{"compound": "tetragonal CaCoMnGe2", "space_group": "I-4m2", "method": "DFT (LDA)", "theoretical energy gap [eV]": 0.00}
{"compound": "(10-11)-oriented A-type yttrium oxide surface", "system": "16.6 Å thick film", "method": "HISS", "theoretical lowest direct band-gap energy E_dir [eV]": 1.885, "lab value": "bulk Y2O3 (Ia-3): band gap = 5.6 eV (approximate)"}